With DFT (PBEsol), we obtain for the (11-20) surface of CoPd3 (R-3m) (8.1 Å film) an E_surf of 2.03 J m⁻².